Simulation summary

## amorphous InGaZnO4 (cooled at 3 K/ps), O atom (bonded to 2 In, 1 Ga and 1 Zn; 2.90 Å from the defect) at an O vacancy (charge +2; the missing O was bonded to 3 In and 1 Zn; nearest metals In at 2.2 Å, In at 2.3 Å, In at 2.6 Å, Zn at 2.7 Å and Ga at 3.1 Å)
LAK on r2SCAN geometries results
remark: such values missed their lab check; a learned potential made the glass
quadrupole coupling C_Q of ¹⁷O: 2.04 MHz